Computed values

Formula  Symmetry  System  Functional  Computed Eg^dir [eV]
half-Heusler HfNiPb  -  -  HSE06  1.525
ordered Sc0.5Al0.5N  P3m1, no. 156  at 10 GPa  GW (G0W0 from HSE06)  3.549